{"formula": "Al2Pt", "sg": "#225", "case": "solute Mn atoms, chemical potentials bounded by the elemental phases or spontaneous vacancy formation, competing compounds not considered", "xc": "RPBE on r²SCAN geometries", "remark": "the same calculation in r2SCAN missed its lab check", "equilibrium activation energy for diffusion by the Al vacancy mechanism, relative to its most stable site (Pt-rich limit) [eV]": 1.69, "activation energy for Al-vacancy-mediated diffusion at equilibrium under Al-rich conditions, referenced to the most stable site [eV]": 3.66}
{"formula": "RhAl", "sg": "Pm-3m", "case": "dissolved Y, rich limits set by the pure elements or spontaneous vacancies, ignoring other compounds", "xc": "PBEsol on r²SCAN geometries", "remark": "the same calculation in r2SCAN missed its lab check; this route is in doubt", "equilibrium activation energy for diffusion by the Al vacancy mechanism, relative to its most stable site (Rh-rich limit) [eV]": 1.93, "activation energy for Al-vacancy-mediated diffusion at equilibrium under Al-rich conditions, referenced to the most stable site [eV]": 3.87}
{"formula": "AlSc", "sg": "#221", "case": "solute Sb atoms, chemical potentials bounded by the elemental phases or spontaneous vacancy formation, competing compounds not considered", "xc": "optB86b-vdW on r²SCAN geometries", "remark": "the same calculation in r2SCAN missed its lab check; this route is in doubt", "equilibrium activation energy for diffusion by the Al vacancy mechanism, relative to its most stable site (Sc-rich limit) [eV]": 2.59, "activation energy for Al-vacancy-mediated diffusion at equilibrium under Al-rich conditions, referenced to the most stable site [eV]": 3.54}
{"formula": "ScAl3", "sg": "#221", "case": "solute Be atoms, chemical potentials bounded by the elemental phases or spontaneous vacancy formation, competing compounds not considered", "xc": "optB86b-vdW on r²SCAN geometries", "remark": "the same calculation in r2SCAN missed its lab check", "activation energy for Al-vacancy-mediated diffusion at equilibrium under Al-rich conditions, referenced to the most stable site [eV]": 2.51, "equilibrium activation energy for diffusion by the Al vacancy mechanism, relative to its most stable site (Sc-rich limit) [eV]": 1.87}
{"formula": "Al3Nb", "sg": "#139", "case": "solute Ag atoms, chemical potentials bounded by the elemental phases or spontaneous vacancy formation, competing compounds not considered", "xc": "optB86b-vdW on r²SCAN geometries", "remark": "the same calculation in r2SCAN missed its lab check", "equilibrium activation energy for diffusion by the Al vacancy mechanism, relative to its most stable site (Nb-rich limit) [eV]": 3.17, "activation energy for Al-vacancy-mediated diffusion at equilibrium under Al-rich conditions, referenced to the most stable site [eV]": 3.97}
{"formula": "Al2Cu", "sg": "#140", "case": "solute Os atoms, chemical potentials bounded by the elemental phases or spontaneous vacancy formation, competing compounds not considered", "xc": "PBEsol on r²SCAN geometries", "remark": "the same calculation in r2SCAN missed its lab check", "equilibrium activation energy for diffusion by the Al vacancy mechanism, relative to its most stable site (Cu-rich limit) [eV]": 3.00, "activation energy for Al-vacancy-mediated diffusion at equilibrium under Al-rich conditions, referenced to the most stable site [eV]": 4.04}
{"formula": "Al2Au", "sg": "#225", "case": "solute Ga atoms, chemical potentials bounded by the elemental phases or spontaneous vacancy formation, competing compounds not considered", "xc": "r2SCAN", "remark": "this method missed its lab check", "equilibrium activation energy for diffusion by the Al vacancy mechanism, relative to its most stable site (Au-rich limit) [eV]": 2.21, "activation energy for Al-vacancy-mediated diffusion at equilibrium under Al-rich conditions, referenced to the most stable site [eV]": 3.49}